Within optB88-vdW, Ga on the Al site (Ga_Al) (next to 10 Al and 2 Ni) in intermetallic NiAl3 [Pmmm, #47] (site fraction 1/24) (remark: doubtful: it includes the strain energy of another functional's geometry) is found to have a substitution energy E_sub of 0.23 eV.
As on the P site (As_P) (site 2 of 2) in Ga3Al2P3Sb2 [Cm, #8] (site fraction 1/9) was studied in PET-OMat-S (machine-learned potential), where its substitution energy E_sub equals 0.16 eV.
Within HSE, Cu substituting for Zn in BaYZn2Ge2 [P63/mmc] (1 in 12) (remark: doubtful: it includes the strain energy of another functional's geometry) is found to have a substitution energy E_sub of -0.40 eV.
W on the Cr site (W_Cr) (site 1 of 2) in chromium carbide Cr3C2 [Cmcm, #63] (site fraction 1/18) was studied in BEEF-vdW (remark: doubtful: it includes the strain energy of another functional's geometry), where its substitution energy E_sub equals 0.76 eV.
Ge on the Se site (Ge_Se) in rock-salt MgSe (site fraction 1/27) was studied in r²SCAN (remark: doubtful), where its substitution energy E_sub equals 4.80 eV.
Ga on the Sn site (Ga_Sn) (site 1 of 2) in a sheet of tin selenide Sn3Se4 (site fraction 1/12) was studied in SCAN+rVV10 (remark: doubtful: it includes the strain energy of another functional's geometry), where its substitution energy E_sub equals -0.44 eV.
Hg on the Ga site (Hg_Ga) in Ti4GaSiC2 [P-6m2, #187] (site fraction 1/4) was studied in r²SCAN, where its substitution energy E_sub equals 0.91 eV.
Se on the N site (Se_N) in Zr2InN MAX phase (site fraction 1/8) was studied in r²SCAN, where its substitution energy E_sub equals 3.23 eV.
Within GGA-PBEsol, Ge on the As site (Ge_As) (4-fold site) in lanthanum rhodium nickel arsenide La2Rh4NiAs3 [C222, #21] (site fraction 1/9) (remark: doubtful: it relaxed to a cell whose proportions differ from the given one's by over 8%) is found to have a substitution energy E_sub of 0.45 eV.
Within HSE, Si on the C site (Si_C) in titanium niobium carbide TiNb4C4 [I4/m, #87] (site fraction 1/16) is found to have a substitution energy E_sub of 3.35 eV.
Cd on the In site (Cd_In) (10-fold site) in intermetallic BaIr2In9 [P6/mmm, #191] (site fraction 1/18) was studied in vdW-DF-cx (remark: doubtful: it includes the strain energy of another functional's geometry), where its substitution energy E_sub equals -0.04 eV.
Within r²SCAN+SOC, Sn substituting for Ge (10-fold site) in LaGe5 [Immm] (1 in 20) (remark: doubtful: it includes the strain energy of another functional's geometry) is found to have a substitution energy E_sub of -0.07 eV.
Zn on the Mg site (Zn_Mg) (site 1 of 2) in intermetallic CaMg6Y [P4/mmm, #123] (site fraction 1/24) was studied in GGA-PBEsol, where its substitution energy E_sub equals 0.00 eV.
Cr on the Fe site (Cr_Fe) in iron platinum palladium silicide Fe2PtPdSi2 [P4mm, #99] (site fraction 1/8) was studied in rMS-RPBEl (remark: doubtful: it includes the strain energy of another functional's geometry), where its substitution energy E_sub equals 0.51 eV.
Cd on the Ti site (Cd_Ti) (next to 10 Pd and 4 Ti) in intermetallic Ti3Pd5 [P4/mmm, #123] (site fraction 1/12) was studied in HSE, where its substitution energy E_sub equals 1.56 eV.
N on the S site (N_S) (site 4 of 6) in ZrSn4S6Se4 [P3m1, #156] (site fraction 1/18) was studied in DFT-LDA (remark: doubtful: it includes the strain energy of another functional's geometry), where its substitution energy E_sub equals 2.75 eV.
Ge substituting for Si in γ-Y2Si2O7 [P21/c] (1 in 8) was studied in r²SCAN+D3(BJ)-ATM (remark: doubtful: the cell isn't fully relaxed), where its substitution energy E_sub equals 3.85 eV.
Within PET-OMat-S (machine-learned potential), Zr on the Sb site (Zr_Sb) (site 2 of 2) in hexagonal GeSb4Te7 (site fraction 1/16) (remark: doubtful: it includes the strain energy of another functional's geometry) is found to have a substitution energy E_sub of -1.76 eV.
O on the N site (O_N) (next to 6 Ta) in Ta2NbCN2 [P3m1, #156] (site fraction 1/8) was studied in HSE, where its substitution energy E_sub equals -1.65 eV.
Within r²SCAN+rVV10, Cd on the Sn site (Cd_Sn) in SnSb2Te4 [R-3m, #166] (site fraction 1/4) is found to have a substitution energy E_sub of -0.19 eV.
Sb on the Sn site (Sb_Sn) in strontium tin sulfide SrSnS3 [R-3, #148] (site fraction 1/6) was studied in PET-OMat-S (machine-learned potential), where its substitution energy E_sub equals 0.91 eV.
Within DFT-LDA, In on the Al site (In_Al) (site 3 of 7) in gallium aluminum antimonide GaAl7Sb8 [P3m1, #156] (site fraction 1/21) (remark: doubtful: it includes the strain energy of another functional's geometry) is found to have a substitution energy E_sub of 0.24 eV.
Fe substituting for Mo in MoNi5 [F-43m] (1 in 4) was studied in DFT-LDA (remark: doubtful: it includes the strain energy of another functional's geometry), where its substitution energy E_sub equals 1.31 eV.
Ga on the Sn site (Ga_Sn) (site 1 of 2) in zirconium tin sulfide ZrSnS4 [P1, #1] (site fraction 1/4) was studied in PET-MAD-S 1.6+D3(BJ) (machine-learned potential), where its substitution energy E_sub equals 0.86 eV.